Compound  Space group  System  Theory  Result  measured
TaTiNbAu  P4mm  -  HSE  computed band gap 0.00 eV  -
Au2Cu2SnIn  I4mm  -  GGA-PBEsol  lowest zone-centre optic mode frequency (negative when imaginary) 48.47 cm-1  -
LaAuSe2  C2/m  -  r²SCAN  cell volume per atom 30.6 Å3/atom  -
YCuP2  I-4m2  -  DFT-LDA  formation energy per atom -0.91 eV/atom  -
LaIr3Zn2  P6/mmm  -  BEEF-vdW  formation energy per atom -0.45 eV/atom  -
Li5Cu  P4/mmm  -  r²SCAN  ρ 1.553 g cm⁻³; avg. NN distance rNN 2.736 Å; lattice constant a 2.878 Å; unit-cell edge length c 12.68 Å; mean bond length between the Li site and its 12 nearest neighbours 2.970 Å  -
AlB4N3P2  R3m  biaxial ε∥ = -1%, (0001) plane  r²SCAN  cell volume per atom 9.0 Å3/atom  -
B2 ScRu  Pm-3m  -  PET-OMAD-S (machine-learned potential)  G_Hill 48.81 GPa; aggregate Young's modulus Y (VRH) 131.3 GPa; C11 227.2 GPa; C12 98.07 GPa; C44 40.43 GPa; Poisson's ratio (Voigt–Reuss–Hill average) 0.345  Young's modulus 155 GPa (B2)